Within r2SCAN+rVV10 shifted to the HSE06 gap, Rb2SnCl4F2 (C2/m) is found to have an optical absorption edge at 1 μm⁻¹ (direct transitions only) of 5.26 eV, a computed absorption onset energy minus bandgap of 0.47 eV, an optical absorption edge at 10 μm⁻¹ (direct transitions only) of 5.56 eV, an α at 589 nm (direct transitions only) of 0.00 per μm and an ideal PCE at 0.5 μm absorber thickness (direct transitions only) of 0.0 %.